Relaxed structures from a DFT study of Zn on Hf's site near the interface of amorphous HfO2 on amorphous InGaZn4O7

They can include metastable forms and reference structures, such as a clean host or a free molecule. Learned potentials proposed many of the starting structures, and made any amorphous part.

A periodic cell (Ga11Hf39In11O157Zn45, charge -2), relaxed in r2SCAN:
263
Lattice="11 0 0 0 11 0 0 0 26.5684" pbc="T T T"
O 4.359 8.519 0.114
O 2.901 6.396 0.598
O 10.913 7.031 0.558
In 1.381 2.544 0.712
O 9.74 9.436 0.91
O 6.717 8.883 0.972
Zn 7.333 7.058 1.119
Zn 0.2 10.723 1.083
O 6.165 5.51 1.33
Zn 5.978 1.693 1.374
Zn 2.809 8.31 1.368
O 1.174 4.471 1.486
In 7.983 10.415 1.577
O 5.144 10.929 1.567
O 1.816 9.864 1.704
Zn 4.379 5.976 1.9
O 10.821 1.533 1.992
Zn 3.293 0.044 2.139
Zn 10.19 7.848 2.188
O 7.782 1.343 2.347
O 2.557 1.833 2.421
O 5.335 3.174 2.42
Zn 5.487 9.104 2.526
Ga 9.278 2.295 2.748
O 8.838 4.053 2.682
Zn 6.861 4.281 2.696
O 8.43 7.198 2.789
O 4.197 7.745 2.847
Zn 1.459 5.129 3.209
In 3.709 3.147 3.647
O 3.448 5.364 3.587
O 7.034 9.889 3.595
Zn 0.968 1.808 3.655
O 0.101 6.463 3.677
O 10.233 9.126 3.934
O 3.987 10.555 4.025
In 9.021 5.643 4.111
Zn 5.795 0.212 4.343
O 1.711 3.474 4.443
Zn 8.201 8.614 4.421
O 9.947 1.839 4.503
O 7.041 4.85 4.602
Ga 3.623 7.011 4.555
O 2.183 8.302 4.61
Zn 10.128 10.903 4.714
Ga 0.392 7.918 4.778
O 5.03 2.05 4.982
O 1.255 0.262 5.081
Ga 2.723 9.996 5.155
Zn 6.35 3.339 5.493
O 8.253 7.148 5.673
O 5.03 7.356 5.696
Zn 1.034 4.644 5.9
O 10.025 4.917 5.859
Zn 9.556 3.019 6.089
Zn 6.507 6.121 6.086
O 8.903 10.389 6.13
O 2.349 6.047 6.28
O 6.001 10.83 6.366
Ga 1.179 1.326 6.618
O 0.074 7.907 6.586
Zn 4.664 1.283 6.725
O 7.757 2.4 6.732
Zn 5.347 8.966 6.732
Ga 7.675 0.48 6.941
O 0.446 2.962 6.927
O 5.349 4.49 6.884
O 3.287 9.475 6.883
In 9.457 6.546 7.323
O 2.852 1.119 7.381
Zn 10.194 9.546 7.381
Zn 3.695 5.272 7.465
Zn 1.986 7.638 7.542
O 0.124 0.271 7.714
O 7.629 5.502 7.981
O 6.339 8.33 8.335
In 6.581 3.634 8.425
O 5.232 1.995 8.471
Ga 2.658 10.444 8.459
Zn 0.646 3.865 8.713
O 10.688 5.55 8.724
O 7.692 0.254 8.755
O 3.5 6.885 8.831
O 9.394 8.373 8.762
O 1.459 9.066 8.837
O 2.609 4.127 8.874
Zn 3.327 2.34 9.192
Ga 0.241 0.916 9.446
Zn 4.635 8.348 9.456
Zn 5.743 0.538 9.625
In 6.738 6.451 9.608
O 4.195 10.242 9.583
O 2.049 0.768 9.822
O 10.668 2.586 9.806
In 7.7 9.331 9.814
O 5.354 4.876 10.021
In 10.953 8.938 10.328
O 7.372 3.099 10.404
In 3.298 5.504 10.436
O 10.103 10.88 10.402
Zn 8.274 1.332 10.457
Ga 10.282 5.903 10.458
O 8.433 6.109 10.876
O 6.059 7.989 10.854
O 4.094 2.085 11.021
O 0.538 7.094 11.07
O 6.899 10.98 11.103
Zn 5.585 3.347 11.377
O 8.947 8.858 11.506
In 3.333 10.972 11.532
Zn 8.411 4.255 11.642
O 10.413 4.535 11.707
Zn 10.748 2.611 11.776
O 1.585 9.772 11.896
O 2.287 4.588 12.04
O 3.723 6.896 12.066
Zn 2.068 7.939 12.189
O 9.072 1.583 12.33
Zn 9.408 10.611 12.285
Zn 2.739 2.658 12.361
Zn 8.329 7.374 12.563
Ga 5.171 7.943 12.603
O 4.735 9.736 12.558
O 1.031 1.784 12.909
Zn 6.385 10.79 12.969
Zn 0.526 5.457 13.075
O 5.143 4.024 13.158
O 6.576 7.03 13.414
O 3.729 0.914 13.451
O 8.158 4.086 13.548
Zn 3.459 5.108 13.594
Zn 1.051 10.828 13.683
O 6.535 1.627 13.796
O 1.405 7.093 13.781
Ga 8.275 2.264 13.933
O 9.579 6.624 13.874
O 10.221 9.934 13.895
Zn 6.471 5.089 13.999
O 2.938 3.187 14.332
O 7.225 9.616 14.285
Zn 10.754 8.086 14.393
O 10.908 4.221 14.575
Zn 4.078 10.249 14.6
Hf 4.794 2.249 14.681
O 4.55 8.208 14.689
O 2.194 9.668 14.84
Hf 1.12 2.656 14.951
O 9.354 1.513 15.219
Hf 9.266 5.196 15.335
O 3.14 5.742 15.407
Hf 2.602 7.691 15.446
Hf 8.799 10.327 15.43
O 1.022 0.807 15.533
Hf 6.555 7.874 15.539
O 7.283 5.905 15.598
O 4.753 0.694 16.019
O 5.089 3.756 16.044
O 8.497 8.354 16.142
O 8.129 3.704 16.196
O 0.679 7.874 16.18
O 7.535 0.471 16.552
O 1.816 3.321 16.719
O 10.324 9.959 16.655
Hf 1.367 10.277 16.876
O 5.435 6.646 16.996
O 5.901 9.156 17
Hf 3.394 4.624 17.117
O 9.788 6.006 17.065
O 2.972 8.834 17.146
Hf 8.694 2.078 17.34
Hf 6.646 4.796 17.416
Hf 10.171 7.997 17.544
Hf 5.844 0.137 17.664
O 1.965 0.749 18.023
O 10.22 3.491 17.972
O 2.981 6.293 18.237
Hf 4.515 7.977 18.183
O 10.194 1.018 18.29
Hf 0.918 2.349 18.492
O 7.342 3.08 18.471
O 4.936 4.392 18.479
O 7.725 5.942 18.746
O 0.523 9.302 18.653
O 8.796 8.793 18.936
O 7.585 0.571 19.006
O 2.435 3.83 19.028
O 4.778 9.931 18.979
O 5.047 1.551 19.11
Hf 9.636 5.125 19.168
O 0.177 6.732 19.151
Hf 9.357 10.735 19.66
O 5.631 7.47 19.837
Hf 4.227 3.281 20.04
Hf 1.829 5.692 19.999
Hf 7.682 7.738 20.268
O 0.74 1.918 20.441
O 0.201 4.474 20.396
Hf 4.396 0.085 20.545
Hf 7.335 2.16 20.496
O 8.797 3.753 20.537
Hf 1.161 8.937 20.471
O 2.747 7.595 20.604
O 2.44 10.45 20.602
O 9.087 6.512 20.859
O 9.112 1.296 20.967
O 5.927 3.608 21.046
O 10.883 10.422 21.053
O 3.421 1.78 21.2
O 3.385 4.857 21.197
O 8.354 9.623 21.31
O 6.215 0.573 21.368
Hf 10.341 2.929 21.607
Hf 4.654 7.519 21.687
O 4.714 9.557 21.887
Hf 1.649 0.847 21.954
O 6.719 8.039 22.14
O 10.969 8.081 22.078
O 1.304 5.944 22.276
O 1.401 3.018 22.714
O 5.493 5.992 22.663
Hf 9.88 6.252 22.701
Hf 6.594 10.117 22.717
O 7.473 2.477 22.765
Hf 9.889 10.009 22.868
O 10.822 1.02 23.021
Hf 6.389 4.192 22.987
Hf 2.615 4.462 23.044
O 1.642 9.736 22.987
O 10.084 4.278 23.106
O 7.976 5.643 23.172
O 3.525 7.535 23.389
Hf 1.507 7.694 23.465
O 4.475 3.499 23.609
O 8.934 8.071 23.705
O 8.244 10.892 23.663
O 2.647 0.936 23.753
Hf 7.018 7.128 24.125
O 5.682 0.457 24.211
O 6.015 8.877 24.485
O 10.964 6.699 24.575
Zn 0.032 1.966 24.712
O 2.409 5.657 24.735
O 10.757 9.663 24.741
Hf 7.463 1.601 24.755
Hf 4.089 1.891 24.892
O 7.328 3.844 24.902
Zn 9.301 3.953 24.903
Hf 1.904 10.436 24.951
O 5.575 6.096 25.276
O 2.075 8.419 25.332
O 9.248 2.019 25.395
Hf 3.861 7.101 25.403
O 0.148 3.887 25.702
Hf 9.866 8.1 25.682
O 3.656 0.002 25.872
O 2.875 2.972 25.936
O 8.155 7.064 25.907
O 0.892 0.786 26.102
O 5.719 2.393 26.113
Hf 5.518 10.11 26.074
O 7.252 0.195 26.328
Zn 6.061 4.398 26.27
Hf 1.068 5.563 26.341

A periodic cell (Ga11Hf39In11O157Zn45, charge -1, net moment 1 μB), relaxed in r2SCAN:
263
Lattice="11 0 0 0 11 0 0 0 26.5684" pbc="T T T"
O 4.357 8.531 0.155
O 10.915 7.049 0.549
O 2.904 6.421 0.59
In 1.244 2.549 0.757
O 9.716 9.447 0.848
O 6.733 8.93 0.95
Zn 7.326 7.067 1.14
Zn 0.15 10.735 1.084
O 6.134 5.526 1.328
Zn 2.809 8.321 1.439
Zn 6.127 1.524 1.526
O 1.179 4.486 1.46
O 1.83 9.918 1.502
O 5.099 10.871 1.594
In 8.019 10.358 1.686
Zn 4.385 6.036 1.941
O 10.802 1.509 2.019
Zn 3.262 0.064 2.151
Zn 10.178 7.834 2.195
O 5.453 3.103 2.274
O 2.541 1.862 2.364
O 7.858 1.235 2.544
Zn 5.47 9.086 2.579
O 8.873 4.042 2.674
Zn 6.902 4.299 2.667
O 8.426 7.193 2.765
Ga 9.302 2.295 2.854
O 4.151 7.758 2.874
Zn 1.468 5.113 3.212
In 3.781 3.142 3.551
O 3.485 5.33 3.551
O 0.115 6.472 3.638
O 6.999 9.829 3.621
Zn 1.012 1.807 3.695
O 10.239 9.136 3.898
O 3.962 10.59 4.022
In 9.028 5.658 4.113
Zn 5.79 0.199 4.368
O 1.762 3.481 4.408
O 10.023 1.851 4.56
O 7.044 4.854 4.562
Ga 3.581 6.954 4.632
O 2.18 8.316 4.57
Zn 8.227 8.694 4.57
Zn 10.177 10.903 4.745
Ga 0.397 7.922 4.757
O 5.065 2.074 4.921
O 1.264 0.252 5.079
Ga 2.733 9.986 5.173
Zn 6.4 3.341 5.5
O 8.278 7.133 5.676
O 5.061 7.362 5.661
O 10.071 4.931 5.843
Zn 1.085 4.644 5.875
Zn 9.598 3.043 6.14
Zn 6.521 6.117 6.077
O 8.887 10.315 6.088
O 2.434 6.067 6.196
O 6.003 10.843 6.363
Ga 1.196 1.335 6.616
O 0.108 7.903 6.57
Zn 4.68 1.338 6.694
O 7.793 2.387 6.716
Zn 5.369 8.96 6.715
Ga 7.699 0.467 6.916
O 0.508 2.994 6.925
O 5.383 4.492 6.876
O 3.3 9.432 6.885
O 2.874 1.088 7.348
In 9.491 6.539 7.326
Zn 10.24 9.544 7.385
Zn 3.725 5.27 7.468
Zn 2.017 7.669 7.525
O 0.065 0.324 7.679
O 7.672 5.486 7.973
O 6.365 8.324 8.314
In 6.614 3.625 8.423
O 5.238 1.999 8.464
Ga 2.693 10.45 8.453
O 7.716 0.248 8.733
Zn 0.679 3.878 8.716
O 10.737 5.569 8.731
O 3.49 6.894 8.814
O 9.424 8.375 8.758
O 1.439 9.113 8.804
O 2.643 4.137 8.866
Zn 3.348 2.345 9.192
Ga 0.254 0.927 9.423
Zn 4.659 8.342 9.413
Zn 5.775 0.521 9.582
In 6.767 6.442 9.586
O 4.215 10.237 9.585
O 2.066 0.783 9.799
O 10.691 2.6 9.803
In 7.725 9.328 9.793
O 5.368 4.885 10.032
In 10.967 8.947 10.32
Zn 8.295 1.333 10.434
O 7.389 3.098 10.418
In 3.315 5.512 10.432
O 10.126 10.894 10.397
Ga 10.312 5.914 10.461
O 6.074 7.99 10.829
O 8.458 6.121 10.877
O 4.095 2.093 11.039
O 0.563 7.112 11.084
O 6.919 10.982 11.089
Zn 5.598 3.35 11.37
O 8.963 8.873 11.505
In 3.364 10.986 11.523
Zn 8.438 4.261 11.626
O 10.437 4.547 11.718
Zn 10.776 2.618 11.76
O 1.617 9.794 11.912
O 2.304 4.604 12.059
O 3.742 6.885 12.096
Zn 2.094 7.952 12.179
O 9.1 1.59 12.32
Zn 9.431 10.621 12.27
Zn 2.753 2.677 12.364
Zn 8.338 7.381 12.539
Ga 5.202 7.947 12.542
O 4.747 9.731 12.578
O 1.048 1.808 12.932
Zn 6.409 10.784 12.947
Zn 0.593 5.447 13.054
O 5.172 4.016 13.178
O 6.58 7.055 13.414
O 3.754 0.918 13.476
O 8.191 4.103 13.554
Zn 3.503 5.127 13.596
Zn 1.069 10.847 13.67
O 6.555 1.615 13.802
O 1.421 7.108 13.781
Ga 8.285 2.272 13.886
O 9.567 6.661 13.885
O 10.228 9.958 13.905
Zn 6.501 5.112 13.966
O 7.203 9.621 14.314
O 2.969 3.201 14.352
Zn 10.772 8.106 14.352
O 10.942 4.251 14.598
Zn 4.099 10.248 14.595
Hf 4.817 2.245 14.68
O 4.548 8.22 14.747
O 2.203 9.697 14.861
Hf 1.149 2.679 14.951
O 9.323 1.531 15.216
Hf 9.283 5.225 15.308
O 3.15 5.743 15.429
Hf 2.611 7.693 15.431
Hf 8.79 10.331 15.424
Hf 6.548 7.878 15.533
O 0.996 0.837 15.55
O 7.278 5.916 15.596
O 4.779 0.714 16.049
O 5.113 3.761 16.08
O 8.146 3.752 16.211
O 0.673 7.915 16.167
O 8.489 8.366 16.165
O 7.562 0.457 16.608
O 1.851 3.305 16.748
O 10.298 9.988 16.679
Hf 1.353 10.268 16.839
O 5.439 6.623 17.027
O 5.904 9.146 17.032
Hf 3.415 4.605 17.12
O 9.796 6.011 17.069
O 2.96 8.807 17.164
Hf 8.728 2.102 17.265
Hf 6.631 4.78 17.393
Hf 10.157 8.002 17.516
Hf 5.853 0.119 17.683
O 10.256 3.497 17.935
O 1.951 0.717 18.036
Hf 4.513 7.983 18.178
O 10.153 1.038 18.332
O 2.964 6.262 18.254
O 7.309 2.981 18.417
Hf 0.931 2.323 18.492
O 4.944 4.372 18.529
O 0.525 9.289 18.619
O 7.738 5.92 18.778
O 8.82 8.725 18.991
O 4.76 9.925 19.003
O 7.513 0.428 19.087
O 2.435 3.803 19.075
Hf 9.659 5.091 19.133
O 5.091 1.543 19.207
O 0.156 6.734 19.192
Hf 9.33 10.704 19.645
O 5.631 7.42 19.836
Hf 1.835 5.693 19.955
Hf 4.219 3.271 20.084
Hf 7.68 7.626 20.244
Hf 7.298 2.103 20.427
O 8.778 3.664 20.432
O 0.189 4.466 20.396
Hf 1.19 8.939 20.406
O 0.722 1.905 20.456
Hf 4.418 0.052 20.589
O 2.751 7.578 20.603
O 2.458 10.437 20.634
O 9.054 1.229 20.986
O 9.003 6.382 20.99
O 10.902 10.417 21.019
O 5.91 3.494 21.146
O 3.399 1.752 21.219
O 3.377 4.923 21.238
O 8.358 9.573 21.374
O 6.216 0.536 21.481
Hf 10.278 2.887 21.561
Hf 4.685 7.37 21.674
O 4.757 9.435 21.858
Hf 1.64 0.847 21.968
O 0.026 8.144 22.06
O 6.739 7.924 22.151
O 1.232 5.994 22.292
Hf 10.113 6.267 22.641
O 5.687 5.871 22.664
Hf 6.605 9.969 22.698
O 1.298 2.987 22.764
Hf 9.939 9.975 22.816
O 7.607 2.487 22.859
O 10.768 0.978 23.029
O 10.053 4.315 22.988
O 1.685 9.82 23.04
Hf 6.252 3.982 23.137
Hf 2.506 4.463 23.051
O 3.56 7.446 23.359
O 4.241 3.429 23.476
Hf 1.573 7.799 23.477
O 8.958 7.79 23.638
O 2.656 0.996 23.791
O 8.256 10.691 23.778
O 7.83 5.103 24.026
Hf 7.032 6.972 24.113
O 5.692 0.393 24.246
O 6.032 8.775 24.539
Hf 7.613 1.433 24.646
Zn 0.029 2.097 24.627
O 0.062 6.712 24.585
O 2.455 5.644 24.747
O 10.759 9.577 24.686
Hf 4.241 1.821 24.793
Zn 9.327 4.14 24.826
Hf 1.914 10.507 25.018
O 6.206 2.963 25.076
O 5.503 6.013 25.282
O 2.148 8.475 25.306
O 9.19 2.296 25.365
Hf 3.878 7.126 25.417
O 0.221 3.923 25.622
Hf 9.855 8.049 25.67
O 3.693 0.059 25.881
O 2.777 3.018 25.866
O 8.117 7.123 25.936
O 0.801 0.862 26.054
Hf 5.527 10.067 26.127
Hf 1.103 5.604 26.34
Zn 5.635 4.381 26.377
O 7.072 0.504 26.516
O 4.095 2.989 26.541

A periodic cell (Ga11Hf39In11O157Zn45, charge -1, net moment 1 μB), relaxed in r2SCAN:
263
Lattice="11 0 0 0 11 0 0 0 26.5684" pbc="T T T"
O 4.592 2.719 0.124
O 4.366 8.553 0.182
O 2.914 6.454 0.611
O 10.909 7.102 0.582
In 1.412 2.559 0.69
O 6.747 8.976 0.949
O 9.692 9.518 0.867
Zn 7.298 7.102 1.147
Zn 0.166 10.781 1.051
O 6.136 5.519 1.343
Zn 5.906 1.703 1.393
O 1.238 4.481 1.447
Zn 2.81 8.352 1.434
O 1.802 9.925 1.617
In 7.964 10.508 1.607
O 5.111 10.924 1.588
Zn 4.386 6.052 1.948
O 10.845 1.582 1.975
Zn 3.27 0.075 2.154
Zn 10.149 7.935 2.191
O 7.819 1.391 2.409
O 2.577 1.886 2.393
O 5.517 3.108 2.628
Zn 5.487 9.142 2.555
O 8.914 4.116 2.676
Zn 6.945 4.348 2.692
Ga 9.315 2.35 2.768
O 8.409 7.246 2.794
O 4.192 7.789 2.891
Zn 1.46 5.141 3.191
In 3.743 3.178 3.645
O 3.459 5.382 3.582
O 7.018 9.93 3.607
Zn 0.993 1.839 3.652
O 0.118 6.49 3.661
O 10.245 9.16 3.916
O 3.972 10.601 4.028
In 9.052 5.701 4.122
Zn 5.778 0.26 4.364
O 1.732 3.507 4.423
O 9.993 1.878 4.509
Zn 8.197 8.685 4.471
O 7.097 4.874 4.622
Ga 3.602 7.005 4.617
O 2.186 8.336 4.599
Zn 10.15 10.939 4.713
Ga 0.4 7.946 4.765
O 4.996 2.07 5.036
O 1.265 0.289 5.079
Ga 2.73 10.02 5.17
Zn 6.349 3.356 5.454
O 8.28 7.189 5.679
O 5.052 7.369 5.703
Zn 1.065 4.673 5.888
O 10.06 4.954 5.862
Zn 9.572 3.06 6.092
Zn 6.534 6.137 6.092
O 8.904 10.391 6.104
O 2.405 6.083 6.239
O 6.01 10.845 6.376
Ga 1.186 1.348 6.621
O 0.099 7.931 6.577
O 7.774 2.416 6.72
Zn 5.369 8.98 6.729
Zn 4.67 1.295 6.762
Ga 7.69 0.497 6.931
O 0.476 2.996 6.919
O 5.369 4.508 6.88
O 3.298 9.479 6.889
In 9.48 6.569 7.327
O 2.85 1.121 7.395
Zn 10.209 9.566 7.371
Zn 3.723 5.295 7.472
Zn 2.012 7.676 7.53
O 0.105 0.306 7.702
O 7.651 5.517 7.975
O 6.357 8.341 8.335
In 6.603 3.643 8.406
O 5.241 2.014 8.494
Ga 2.675 10.461 8.467
O 7.709 0.267 8.746
Zn 0.66 3.882 8.709
O 10.711 5.571 8.724
O 3.504 6.902 8.827
O 9.411 8.392 8.753
O 1.462 9.096 8.83
O 2.625 4.147 8.873
Zn 3.333 2.358 9.206
Ga 0.252 0.929 9.44
Zn 4.651 8.358 9.448
Zn 5.76 0.549 9.629
In 6.753 6.458 9.601
O 4.209 10.253 9.591
O 2.057 0.783 9.832
O 10.685 2.601 9.802
In 7.716 9.343 9.803
O 5.365 4.892 10.024
In 10.962 8.949 10.318
Zn 8.291 1.343 10.438
O 7.385 3.11 10.396
In 3.311 5.518 10.437
O 10.117 10.891 10.397
Ga 10.301 5.916 10.458
O 6.074 7.997 10.849
O 8.45 6.12 10.87
O 4.102 2.095 11.034
O 0.555 7.111 11.066
O 6.918 10.986 11.1
Zn 5.595 3.36 11.367
O 8.959 8.87 11.5
In 3.346 10.982 11.535
Zn 8.431 4.263 11.624
O 10.432 4.546 11.706
Zn 10.772 2.62 11.768
O 1.598 9.786 11.906
O 2.307 4.598 12.054
O 3.734 6.904 12.066
Zn 2.081 7.95 12.175
O 9.091 1.591 12.31
Zn 9.43 10.62 12.275
Zn 2.752 2.666 12.369
Zn 8.333 7.383 12.546
Ga 5.188 7.947 12.584
O 4.744 9.738 12.57
O 1.042 1.8 12.923
Zn 6.402 10.781 12.96
Zn 0.573 5.439 13.06
O 5.16 4.018 13.167
O 6.584 7.034 13.409
O 3.739 0.919 13.463
O 8.179 4.093 13.537
Zn 3.484 5.103 13.614
Zn 1.062 10.84 13.678
O 6.546 1.616 13.794
O 1.419 7.091 13.767
Ga 8.279 2.266 13.89
O 9.574 6.64 13.869
O 10.227 9.941 13.897
Zn 6.492 5.096 13.977
O 2.958 3.191 14.348
O 7.212 9.604 14.299
Zn 10.768 8.089 14.357
O 10.93 4.231 14.582
Zn 4.096 10.248 14.599
Hf 4.809 2.239 14.684
O 4.557 8.198 14.699
O 2.208 9.682 14.845
Hf 1.141 2.666 14.963
O 9.331 1.511 15.198
Hf 9.28 5.212 15.312
O 3.14 5.733 15.435
Hf 2.613 7.684 15.42
Hf 8.794 10.308 15.425
O 1.001 0.815 15.539
Hf 6.554 7.86 15.536
O 7.28 5.9 15.598
O 4.774 0.69 16.027
O 5.1 3.748 16.068
O 8.499 8.342 16.149
O 8.144 3.728 16.185
O 0.68 7.892 16.152
O 7.56 0.44 16.587
O 1.845 3.297 16.746
O 10.306 9.966 16.678
Hf 1.362 10.256 16.846
O 5.429 6.606 17.014
O 5.904 9.126 17.019
Hf 3.407 4.605 17.141
O 9.81 5.994 17.062
O 2.974 8.79 17.141
Hf 8.729 2.083 17.251
Hf 6.632 4.755 17.401
Hf 10.176 7.976 17.523
Hf 5.851 0.102 17.68
O 10.25 3.482 17.912
O 1.94 0.717 18.031
Hf 4.513 7.955 18.182
O 10.147 1.022 18.322
O 2.971 6.257 18.286
O 7.298 2.946 18.39
Hf 0.914 2.319 18.508
O 4.94 4.351 18.523
O 0.555 9.253 18.607
O 7.739 5.877 18.759
O 8.826 8.69 18.973
O 4.748 9.906 18.984
O 7.498 0.39 19.067
O 2.433 3.796 19.063
Hf 9.656 5.072 19.136
O 5.078 1.522 19.186
O 0.149 6.717 19.21
Hf 9.321 10.671 19.629
O 5.64 7.417 19.842
Hf 1.821 5.651 20.003
Hf 4.201 3.252 20.09
Hf 7.683 7.643 20.277
Hf 7.292 2.071 20.412
O 8.781 3.631 20.399
O 0.189 4.416 20.377
Hf 1.173 8.893 20.418
O 0.709 1.88 20.465
Hf 4.395 0.036 20.57
O 2.736 7.54 20.649
O 2.443 10.399 20.618
O 9.047 1.186 20.953
O 8.979 6.36 21.005
O 10.876 10.36 21.001
O 5.918 3.489 21.096
O 3.372 1.732 21.183
O 3.336 4.856 21.271
O 8.335 9.539 21.333
O 6.196 0.53 21.462
Hf 10.245 2.841 21.567
Hf 4.677 7.373 21.684
O 4.74 9.432 21.844
Hf 1.63 0.801 21.965
O 0.003 8.077 22.068
O 6.725 7.933 22.176
O 1.213 5.932 22.326
O 7.678 2.495 22.75
O 5.681 5.878 22.669
Hf 10.047 6.242 22.692
Hf 6.572 9.982 22.703
O 1.285 2.93 22.834
Hf 9.937 9.93 22.82
O 10.768 0.932 23.014
O 10.076 4.281 22.967
O 1.63 9.764 23.005
Hf 6.305 3.994 23.06
Hf 2.499 4.411 23.129
O 4.285 3.433 23.425
O 3.571 7.456 23.371
Hf 1.568 7.736 23.48
O 2.72 0.919 23.729
O 8.938 7.855 23.661
O 8.25 10.683 23.729
O 7.924 5.179 23.919
Hf 7.021 6.992 24.129
O 5.701 0.394 24.221
O 5.978 8.768 24.549
Hf 7.639 1.447 24.579
Zn 0.116 2.144 24.591
O 0.024 6.731 24.609
O 10.744 9.602 24.709
Hf 4.251 1.884 24.816
Zn 9.332 4.14 24.817
O 2.432 5.705 24.757
O 6.311 3.024 24.92
Hf 1.921 10.503 24.968
O 9.242 2.272 25.279
O 5.513 6.007 25.304
O 2.149 8.477 25.302
Hf 3.896 7.158 25.429
O 2.664 2.986 25.61
O 0.161 4.014 25.638
Hf 9.838 8.087 25.688
O 3.682 0.041 25.866
O 0.837 0.86 26.038
O 8.106 7.134 25.951
Hf 5.513 10.109 26.102
O 7.059 0.541 26.441
Zn 5.63 4.352 26.354
Hf 1.084 5.645 26.355
